Simulation summary

We ran r2SCAN on a complex of Zr replacing Si and interstitial K in α-quartz O2Si in P3221 (in the q = +1 charge state) and found that its Q_O (Bader, single atom at r = 4.0 Å from the defect centre) is -1.62 e, its Q_O (Bader, single atom at r = 4.1 Å from the defect centre) is -1.62 e, its Q_Si (Bader, single atom at r = 4.1 Å from the defect centre) is 3.23 e and its Q_Si (Bader, single atom at r = 4.2 Å from the defect centre) is 3.22 e.
When a complex of Si replacing Hf and interstitial Li in m-HfO2 (in the q = -1 charge state) is calculated with r2SCAN, the 3-atom average of the O net atomic charge (Bader) at 2.2 Å from the defect center is -1.34 e, the Q_O (Bader, single atom at r = 2.3 Å from the defect centre) is -1.47 e, the partial charge q from Bader analysis of one O atom 2.4 Å away from the defect center, the lower in signed value of 2 types there is -1.45 e, the q_Bader(O) for one atom 2.4 Å from the defect center (higher of 2 distinct values at this distance) is -1.31 e, the Q_O (Bader, single atom at r = 2.6 Å from the defect centre) is -1.47 e and the Q_O (Bader, single atom at r = 3.1 Å from the defect centre) is -1.33 e.
When a complex of La replacing Zr and Y replacing Zr in HfO4Zr in Pc (0 charge state, polar o-phase, Hf and Zr ordered on alternate (001) planes) is calculated with r2SCAN, the Q_O (Bader, single atom at r = 1.7 Å from the defect centre) is -0.74 e, the Q_O (Bader, single atom at r = 1.9 Å from the defect centre) is -1.33 e, the Q_O (Bader, single atom at r = 2.3 Å from the defect centre) is -1.31 e, the 2-atom average of the O net atomic charge (Bader) at 2.7 Å from the defect center is -1.35 e, the Q_O (Bader, single atom at r = 2.8 Å from the defect centre) is -1.33 e and the Q_O (Bader, single atom at r = 3.0 Å from the defect centre) is -0.76 e.
When Hg on Mg's site in MgO in Fm-3m (charge 0, atom: O with 5 Mg at 1.98 to 2.13 Å and 1 Hg at 2.28 Å, 2.3 Å from the defect) is calculated with r2SCAN, the O Bader charge q (ground state) is -1.54 e and the Bader charge difference Δq of O (defective minus pristine crystal) is 0.13 e.